First-principles data

| formula | symmetry | functional | result |
|---|---|---|---|
| C13H10O4S2 | P2_1/m | r2SCAN+rVV10 | C 2p orbital occupancy per atom 2.7; occupied C 2p band center relative to the valence band maximum -5.01 eV; H 1s orbital occupancy per atom 0.7; occupied H 1s band center relative to the valence band maximum -5.57 eV; O 2p orbital occupancy per atom 4.6; occupied O 2p band center relative to the valence band maximum -3.94 eV |
| Ag5AuTe6 | C2/m | r2SCAN+rVV10 | reflectivity (450 nm) 21 %; reflectivity (550 nm) 56 %; reflectivity (633 nm) 80 %; reflectivity (650 nm) 82 % |
| RbLaHgSe3 | Cmcm | r2SCAN+rVV10 | electron effective mass for density of states calculations 0.27 mₑ; CB effective density of states at room temperature 3.5e+18 cm⁻³; energy separation between the two lowest conduction bands 0.90 eV; hole effective mass 1.6 mₑ; DOS effective mass m*_DOS (holes) 2.3 mₑ; NV (300 K) 8.6e+19 cm⁻³ |
| Tl2PdI2Br4 | C2/m | r2SCAN+rVV10 | mean Tl Bader volume 31.4 Å³; mean Pd Bader volume 14.9 Å³; mean I Bader volume 38.5 Å³; mean Br Bader volume 31.2 Å³ |